First-principles data

* gas-phase dissociative ionization e⁻ + Mo(MeCp)(CO) → Mo(CO)⁺ + MeCp + 2 e⁻: ωB97M-V//ωB97X-D3(BJ) (remark: not checked against measurements; a ground state's spin is unsure) thermodynamic energy threshold E_thr at 0 K 10.22 eV
* gas-phase dissociative ionization e⁻ + PH(iPr) → P(iPr)⁺ (rearranged) + H + 2 e⁻: ωB97M-V//ωB97X-D3(BJ) (remark: not checked against measurements) thermodynamic energy threshold E_thr at 0 K 11.08 eV
* reaction Ru(O)H(g) + e⁻ → RuO⁺(g) + H(g) + 2e⁻: ωB97M-V//ωB97X-D3(BJ) (remark: not checked against measurements; a ground state's spin is unsure) thermodynamic energy threshold E_thr at 0 K 11.12 eV
* gas-phase dissociative ionization e⁻ + Ru(CO)(CNMe) → Ru(CNMe) + CO⁺ + 2 e⁻, CNMe: methyl isocyanide: PBE0-D3(BJ)//ωB97X-D3(BJ) (remark: not checked against measurements; a ground state's spin is unsure) thermodynamic energy threshold E_thr at 0 K 16.01 eV